| Compound | Space group | System | Functional | Remark | Change in relaxed work of separation per Mo atom (bulk-to-surface segregation energy, negative if embrittling) [eV] | Relaxed (W_sep − W_sep,pure)/W_sep,pure [%] | Energy per unit cross-sectional area to cleave into two relaxed surfaces [J/m^2] |
|---|---|---|---|---|---|---|---|
| CoSi2 | Fm-3m | cleavage through a sheet of Mo on Co sites in the (111) plane, fluorite-type structure, 2.05 Mo per nm² or 1 per 4 primitive cells of the plane, neutral cell, cut between atomic planes 1.53 Å apart, with Si outermost on both sides | r2SCAN meta-GGA | not checked against measurements | -0.93 | -9.1 | 3.05 |